DFT results

RPBE//r²SCAN+rVV10 predicts that the reaction SiH2(g) + Cl* → SiH2Cl* (insertion in a surface bond) at a surface Sn atom next to Ge on Cl-terminated Ge(001)-(2×1) (2.56 nm² cell) (remark: not checked against measurements; a lower path may exist; a structure isn't fully relaxed) has an ETS relative to separated reactants of -0.76 eV. PBE0-D3(BJ) on r²SCAN+rVV10 geometries predicts that the reaction Al-O + H2 → Al-H + H-O of one molecule with one Al-O bond in amorphous-phase HfAl2O5 (at one 1.79 Å bond picked as typical, with the attacked Al bonded to 4 O, and the leaving O to 1 Al and 2 Hf at angles of 120° and 128° to the bond) (remark: barely checked against measurements; a learned potential made the glass; other bonds change too; probably about 0.2 eV too low, to judge by coupled cluster on molecules; the search is unsure in glasses with a metal; the attacked bond doesn't fully break) has a transition-state energy relative to the gas-phase molecule and pristine glass of 2.38 eV and an ETS − E(lowest state of the molecule beside the bond) of 2.21 eV.